PBE+D3 gives BaSr4Al9 (R-3m) (remark: doubtful: it includes the strain energy of another functional's geometry) an energy of mixing from Sr5Al9 and Ba5Al9 in the R-3m structure of -6.687 meV/atom.